{"formula": "inward diffusion of H at the Si/Ti-terminated C54-TiSi2(131) surface", "case": "axes a < b < c, the most weakly bound atom of an adsorbed layer of 9.5 H atoms/nm² (7 per cell), with the others left on the surface, from its most stable site up to 2.15 Å deep to that 2.15 to 4.3 Å deep, no tunneling", "xc": "r2SCAN+rVV10 + harmonic transition-state theory on rescaled rev-vdW-DF2 geometries and vibrations", "remark": "not checked against measurements", "log10 k (k in s⁻¹) at 200 °C": 7.2, "log10 k (k in s⁻¹) at 300 °C": 8.2, "log10 k (k in s⁻¹) at 400 °C": 8.9}